Crystal & Space group & Method & Formation energy [eV per atom] \\
\hline
ScTiN2 & P4/mmm & r2SCAN & -2.0 \\
YRhZnSi & I41/amd & r2SCAN & -0.9 \\
rhombohedral Ti6FeC7 & R-3 & r2SCAN & -0.7 \\
Pt3GeSe5 & Pnma & r2SCAN+rVV10 & -0.4 \\
tetragonal Na2MgPb & P4/nmm & r2SCAN & -0.2 \\
FePdSbO5 & P21/c & r2SCAN+U+rVV10 & -1.3 \\
triclinic YRu3P4 & P-1 & r2SCAN+rVV10 & -0.8 \\
Li2Mn2GeTe5 & Cmc21 & r2SCAN & -0.6 \\
Ag2ZnCoS3 & Cc & HSE06+D3 & -0.4 \\
hexagonal Sc3Rh3SiP2 & P-62m & r2SCAN & -1.4 \\
trigonal Ni2Co3V3B9N9Cl16 & P3m1 & r2SCAN+rVV10 & -1.3 \\
triclinic GaAl2V3O12 & P-1 & HSE06 & -2.6 \\